{"formula": "TiCpCl3 adsorbed on Si-terminated C54-TiSi2(111) precovered with 5.1 I per nm²", "case": "1.36 nm² cell", "xc": "rev-vdW-DF2", "net Bader charge on the adsorbate [e]": -0.06, "work function change on adsorption [eV]": -0.43, "highest harmonic wavenumber of the adsorbate [cm-1]": 3165}
{"formula": "ZrCl4 adsorbed on hydroxylated α-Al2O3(0001), with 5.1 terminal OH and 5.1 bridging OH per nm²", "case": "coverage 0.73 per nm², intact", "xc": "r2SCAN+rVV10", "remark": "a bond of the surface opens", "net Bader charge on the adsorbate [e]": -0.07, "vacuum level shift on adsorption [eV]": 0.07}
{"formula": "GaEt3 adsorbed on bare hexagonal La2O3(0001)", "case": "coverage 0.83 per nm², intact", "xc": "r2SCAN+rVV10", "net Bader charge on the adsorbate [e]": -0.13, "vacuum level shift on adsorption [eV]": 0.29}
{"formula": "Al(dmap)(CH3)2 adsorbed on Al-terminated θ-CuAl2(001) precovered with 3.3 dmap per nm²", "case": "1.83 nm² cell, dmap: 1-dimethylamino-2-propoxide", "xc": "rev-vdW-DF2", "net Bader charge on the adsorbate [e]": 0.00, "work function change on adsorption [eV]": -0.37, "highest harmonic wavenumber of the adsorbate [cm-1]": 3077}
{"formula": "cyclo[C(CH₃)N(CH₃)SiHN(CH₃)] adsorbed on Ni/Si-terminated NiSi(010) (axes b < a < c)", "xc": "rev-vdW-DF2", "net Bader charge on the adsorbate [e]": -0.83, "work function change on adsorption (one adsorbate per 1.16 nm²) [eV]": -1.10, "highest harmonic wavenumber of the adsorbate [cm-1]": 3031}
{"formula": "MgCp2 adsorbed on bare anatase TiO2(101)", "case": "coverage 0.86 per nm², intact", "xc": "r2SCAN+rVV10", "remark": "partly dissociated, with a bond stretched by over 18%", "net Bader charge on the adsorbate [e]": 0.48, "vacuum level shift on adsorption [eV]": -0.05}
{"formula": "1,3-cyclohexadiene adsorbed on Mo(110) precovered with 2.7 CH₂CHCH₂ per nm²", "case": "1.12 nm² cell, chd: 1,3-cyclohexadiene", "xc": "rev-vdW-DF2", "net Bader charge on the adsorbate [e]": -0.99, "work function change on adsorption [eV]": -0.16, "highest harmonic wavenumber of the adsorbate [cm-1]": 3047}
{"formula": "atomic O on acac-precovered Ir(211) (1.6 acac/nm²)", "case": "1.82 nm² cell, acac: acetylacetonate", "xc": "rev-vdW-DF2", "remark": "the layer has a lower arrangement that the search missed; the search may have missed a lower arrangement of the layer", "net Bader charge on the adsorbate [e]": -0.76, "work function change on adsorption [eV]": 0.07, "highest harmonic wavenumber of the adsorbate [cm-1]": 562}
{"formula": "atomic Ni adsorbate on Si-terminated NiSi₂(111) with a preadsorbed Ni density of 15.6 per nm²", "case": "1.15 nm² cell", "xc": "rev-vdW-DF2", "net Bader charge on the adsorbate [e]": 0.01, "work function change on adsorption [eV]": -0.11, "highest harmonic wavenumber of the adsorbate [cm-1]": 209}
{"formula": "RhCl(CO)2 adsorbed on Al/Rh-terminated RhAl(110) precovered with 15.8 Al per nm²", "case": "1.01 nm² cell", "xc": "rev-vdW-DF2", "remark": "the surface itself rearranges; a bond is so stretched that an adsorbate may be little more than its pieces; an adsorbed state may be short-lived; it may split as it lands", "net Bader charge on the adsorbate [e]": -2.34, "work function change on adsorption [eV]": 0.83, "highest harmonic wavenumber of the adsorbate [cm-1]": 1992}
{"formula": "CH₃ adsorbed on the clean m-ZrO₂(-111) surface", "case": "coverage 0.75 per nm², intact", "xc": "r2SCAN+rVV10", "net Bader charge on the adsorbate [e]": 0.03, "vacuum level shift on adsorption [eV]": -0.21, "magnitude of the adsorbate's Hirshfeld spin moment [μB]": 0.83}
{"formula": "SiH₂CH₃* on Si-terminated NbSi₂(10-12) precovered by CH₃O* at 7.8 nm⁻²", "case": "1.53 nm² cell", "xc": "rev-vdW-DF2", "remark": "the surface itself rearranges; an adsorbed state may be short-lived", "net Bader charge on the adsorbate [e]": -0.44, "work function change on adsorption [eV]": 0.06, "highest harmonic wavenumber of the adsorbate [cm-1]": 3076}
{"formula": "Ni(CH₂CHCH)* on Al-terminated Ni₂Al₃(10-11)", "xc": "rev-vdW-DF2", "net Bader charge on the adsorbate [e]": -2.70, "work function change on adsorption (one adsorbate per 1.21 nm²) [eV]": 0.12, "highest harmonic wavenumber of the adsorbate [cm-1]": 3012}
{"formula": "CH3 adsorbed on Si-terminated tetragonal MoSi2(112) precovered with 2.4 (CH3)3CN per nm²", "case": "1.65 nm² cell", "xc": "rev-vdW-DF2", "net Bader charge on the adsorbate [e]": -0.65, "work function change on adsorption [eV]": -0.03, "highest harmonic wavenumber of the adsorbate [cm-1]": 3053}
{"formula": "atomic F adsorbed on Al-terminated γ-TiAl(110) precovered with 21.2 F per nm²", "case": "1.37 nm² cell", "xc": "rev-vdW-DF2", "remark": "the surface itself rearranges; an adsorbed state may be short-lived; the layer has a lower arrangement that the search missed; may include a further rebuilding of the surface; the layer is metastable", "net Bader charge on the adsorbate [e]": -0.88, "work function change on adsorption [eV]": -0.46, "highest harmonic wavenumber of the adsorbate [cm-1]": 451}
{"formula": "Ta(NMe2)5 adsorbed on bare θ-TaN(0001), ending in Ta", "case": "coverage 1.12 per nm², intact", "xc": "r2SCAN+rVV10", "remark": "the surface is metastable, as it has a lower form; at best metastable, as a reacted form is lower in r2SCAN+rVV10", "net Bader charge on the adsorbate [e]": -1.12, "work function change on adsorption [eV]": -2.29}
{"formula": "Rh(CH₂CHCH₂)(CO)/RhSi(011) (MnP-type, b < a < c setting, Si-terminated) with 6.3 Cl/nm² preadsorbed", "case": "1.58 nm² cell", "xc": "rev-vdW-DF2", "net Bader charge on the adsorbate [e]": -0.15, "work function change on adsorption [eV]": -0.38, "highest harmonic wavenumber of the adsorbate [cm-1]": 3162}
{"formula": "H₂ on IrSi(011) (axes b < a < c), Si termination, precovered with 15.3 Si per nm²", "case": "1.57 nm² cell", "xc": "rev-vdW-DF2", "remark": "a stray imaginary mode, so a lower structure may lie near; the layer is metastable", "net Bader charge on the adsorbate [e]": -0.01, "work function change on adsorption [eV]": -0.01, "highest harmonic wavenumber of the adsorbate [cm-1]": 4257}
{"formula": "AlMe2(OiPr) adsorbed on amorphous HfO2 with 6.7 F per nm²", "case": "coverage 0.84 per nm², intact", "xc": "r2SCAN+rVV10", "remark": "one small patch, and a learned potential made the glass; the surface is metastable, as it has a lower form", "net Bader charge on the adsorbate [e]": 0.13, "vacuum level shift on adsorption [eV]": -0.29}
{"formula": "Co(iPr-amd)2 adsorbed on Co/Si-terminated CoSi(100) precovered with 5.1 Cl per nm²", "case": "1.56 nm² cell, iPr-amd: N,N'-diisopropylacetamidinate", "xc": "rev-vdW-DF2", "remark": "includes a transfer of charge that depends on the cell, and is probably overstated", "net Bader charge on the adsorbate [e]": 0.52, "work function change on adsorption [eV]": -1.32, "highest harmonic wavenumber of the adsorbate [cm-1]": 3075}
{"formula": "HCOOH on O/Ru(0001) at an O precoverage of 5.9 atoms/nm²", "case": "1.02 nm² cell", "xc": "rev-vdW-DF2", "net Bader charge on the adsorbate [e]": 0.00, "work function change on adsorption [eV]": -0.68, "highest harmonic wavenumber of the adsorbate [cm-1]": 3018}
{"formula": "NH₂(ads) on Rh(100)", "xc": "rev-vdW-DF2", "net Bader charge on the adsorbate [e]": -0.23, "work function change on adsorption (one adsorbate per 1.16 nm²) [eV]": -0.38, "highest harmonic wavenumber of the adsorbate [cm-1]": 3437}
{"formula": "Ru(EtCp)2 adsorbed on bare β-Si3N4(0001)", "case": "coverage 0.67 per nm², intact", "xc": "r2SCAN+rVV10", "remark": "partly dissociated, with a bond stretched by over 18%; the surface is metastable, as it has a lower form", "net Bader charge on the adsorbate [e]": 0.14, "vacuum level shift on adsorption [eV]": -1.60}
{"formula": "atomic H adsorbed on Ru/Si-terminated CsCl-type RuSi(110) precovered with 2.1 tmm per nm²", "case": "0.97 nm² cell, tmm: trimethylenemethane", "xc": "rev-vdW-DF2", "net Bader charge on the adsorbate [e]": -0.19, "work function change on adsorption [eV]": 0.02, "highest harmonic wavenumber of the adsorbate [cm-1]": 1828}